With PET-OMat-S (machine-learned potential), we obtain for SnCu₂Ag(100) (No. 40) (4.4-Å-thick slab) a surface formation energy of 0.80 J/m².
Calculations on FeMnV₂(110) (No. 123) (8.0-Å-thick slab) with LDA (remark: doubtful: it includes the strain energy of another functional's geometry) yield a surface formation energy of 3.11 J/m².
Calculations on NbCrC₂(112̄0) (No. 187) (7.3-Å-thick slab) with PET-MAD-S 1.6 (machine-learned potential) yield a surface formation energy of 2.92 J/m².
Calculations on the (110) surface of HfZrC2 (P4/mmm) (9.3 Å film) with GGA-PBEsol yield a surface formation energy of 1.91 J/m².
Calculations on the (100) surface of Ag2CuSn (P21/m) (14.6 Å film) with GGA-PBEsol yield a surface formation energy of 0.81 J/m².
With GGA-PBEsol, we obtain for WHfO₄(101) (No. 123) (5.7-Å-thick slab) a surface formation energy of 1.10 J/m².
Calculations on BaGeF₆(112̄0) (No. 166) (7.5-Å-thick slab) with PBE+D3 yield a surface formation energy of 0.34 J/m².
Calculations on CsCl-type NiBe(110) (7.3-Å-thick slab) with GGA-PBEsol yield a surface formation energy of 2.63 J/m².
With GGA-PBE, we obtain for BaSeO₃(010) (No. 11) (11.3-Å-thick slab) (remark: doubtful: it includes the strain energy of another functional's geometry) a surface formation energy of 0.44 J/m².
With GGA-PBE, we obtain for fluorite-type CoSi₂(110) (No. 225) (3.8-Å-thick slab) (remark: doubtful: it includes the strain energy of another functional's geometry) a surface formation energy of 1.66 J/m².
Calculations on Ta₂C(001) (No. 227) (8.8-Å-thick slab) with optB88-vdW (remark: doubtful: it includes the strain energy of another functional's geometry) yield a surface formation energy of 2.59 J/m².
Calculations on Pt₂Ti₂GeSi(112̄0) (No. 160) (4.2-Å-thick slab) with GGA-PBE (remark: doubtful: it includes the strain energy of another functional's geometry) yield a surface formation energy of 1.92 J/m².
With AM05, we obtain for the (001) surface of CaBi2 (Cmcm) (11.3 Å film) a surface formation energy of 0.62 J/m².
Calculations on ordered Sb₂S₁.₅Te₁.₅(010) (No. 12) (6.1-Å-thick slab) with r²SCAN (remark: doubtful: it includes the strain energy of another functional's geometry) yield a surface formation energy of 0.37 J/m².
With GGA-PBEsol, we obtain for HfP(001) (No. 225) (15.7-Å-thick slab) (remark: doubtful: it includes the strain energy of another functional's geometry) a surface formation energy of 0.94 J/m².
Calculations on the (001) surface of AuIn2Sn2 (C2/m) (12.7 Å film) with GGA-PBE yield a surface formation energy of 0.33 J/m².
With GGA-PBE, we obtain for FeB-type HfSi(100) (No. 62) (6.9-Å-thick slab) a surface formation energy of 2.39 J/m².
With GGA-PBEsol, we obtain for Cu₂O(111) (No. 224) (7.4-Å-thick slab) a surface formation energy of 0.92 J/m².
With r²SCAN, we obtain for rhombohedral Ni₃C(101̄0) (6.5-Å-thick slab) (remark: doubtful: it includes the strain energy of another functional's geometry) a surface formation energy of 2.34 J/m².
Calculations on AlBa₂Sb(010) (No. 38) (5.2-Å-thick slab) with PET-OMat-S (machine-learned potential) yield a surface formation energy of 0.43 J/m².
Calculations on LuLaO₃(010) (No. 11) (5.6-Å-thick slab) with MACE-MPA-0 (machine-learned potential) yield a surface formation energy of 1.23 J/m².
With r²SCAN, we obtain for NiPtRu₂(110) (No. 47) (6.5-Å-thick slab) a surface formation energy of 2.12 J/m².
Calculations on RuMgN₂(112̄0) (No. 160) (8.2-Å-thick slab) with SevenNet-l3i5 (machine-learned potential) yield a surface formation energy of 0.61 J/m².
Calculations on GaLiTe₂(112̄0) (No. 160) (19.8-Å-thick slab) with LDA (remark: doubtful: it includes the strain energy of another functional's geometry) yield a surface formation energy of 0.25 J/m².